Crystal  Space group  Case  Method  Remark  ΔE_sub [eV]
L1₁-ordered CuPt  -  Au_Pt defect, 1 in every 16 substituted  MACE-MPA-0 (machine-learned potential)  -  0.52
In₄P₂AsSb  Pmm2  Bi_P defect (site 3 of 3), 1 in every 8 substituted  MACE-MPA-0 (machine-learned potential)  -  0.60
AlScO₃ perovskite  -  Sr_Sc defect, 1 in every 8 substituted  GGA-PBEsol  -  4.86
NiPd₃Se₄  P4₂/m  Cr_Pd defect (site 1 of 2), 1 in every 12 substituted  GGA-PBEsol  -  0.61
Ru₂Ba₃KO₉  P3̄m1  P_O defect (5-fold site), 1 in every 18 substituted  r²SCAN  not the ground state  4.11
NiMgP  P4/nmm  Ca_Mg defect, 1 in every 16 substituted  HSE  -  -0.29
Mo₄WNb₂  R3m  Cr_Mo defect (next to 4 Mo and 4 Nb), 1 in every 16 substituted  r²SCAN  doubtful: a missing or small moment may come from starting with too little spin, or none  0.75
BiIn₂Ni₂  P3m1  Ag_Bi defect, 1 in every 6 substituted  PET-OMat-S (machine-learned potential)  -  -0.56
AlZnAgSc  F4̄3m  Ga_Al defect, 1 in every 8 substituted  HSE  doubtful: it includes the strain energy of another functional's geometry  0.15
beta-KP₂BiSe₆  -  Ge_Bi defect, 1 in every 4 substituted  HSE  -  1.43
L21 AlCo₂Nb  -  Ga_Al defect, 1 in every 8 substituted  MACE-MPA-0 (machine-learned potential)  -  0.38
Tl₂ScKI₆  R3  Br_I defect (site 1 of 2), 1 in every 18 substituted  r²SCAN  -  -0.58
Sn₃Si₅C₆Ge₂  P1  Al_Si defect (site 5 of 5), 1 in every 10 substituted  GGA-PBEsol  -  -0.98
chalcopyrite CuBS₂  -  Zr_Cu defect, 1 in every 10 substituted  LDA  doubtful: it includes the strain energy of another functional's geometry  2.18
In₂CdO₄  I4₁/amd  Ti_Cd defect, 1 in every 4 substituted  GGA-PBEsol  -  -2.89
TcCl3  R-3m  Fe substituting for Tc, 1 in 6  r2SCAN+D3(BJ)  doubtful: the cells may be in different spin or electronic states, so their differences needn't come from the stated change  0.93
SnRh₂Ti  I4/mmm  W_Ti defect, 1 in every 8 substituted  LDA  doubtful: it includes the strain energy of another functional's geometry  2.64
NiTa2O6  P42/mnm  Zn substituting for Ta, 1 in 8  r²SCAN  -  9.33
Al₆CuAg  Fm3̄m  Pt_Cu defect, 1 in every 4 substituted  HSE  -  -1.92
SnMoNb₆  Pm3̄  Pb_Sn defect, 1 in every 4 substituted  PET-OMAD-S (machine-learned potential)  -  1.22
Al₃Cu₄Ag  Pmma  Cd_Ag defect, 1 in every 4 substituted  BEEF-vdW  doubtful: it includes the strain energy of another functional's geometry  0.38
Mo₂TaZrS₈  Pmm2  W_Mo defect (site 1 of 2), 1 in every 4 substituted  rVV10  -  0.16
GaSrSiH  P3m1  Sn_Ga defect, 1 in every 9 substituted  WC  doubtful: it includes the strain energy of another functional's geometry  1.21
Cd₇S₃Se₂Te₂  Imm2  As_Te defect, 1 in every 4 substituted  r²SCAN  doubtful  1.51